SCAN run on antiperovskite Co3SnC, spins ferromagnetic finished: magnetic moment = 0.6 μB/atom